Computed values

formula; space group; functional; μ_spin(Gd) [Bohr magnetons]
GdIr2; Fd-3m; vdW-DF3-opt2; 6.97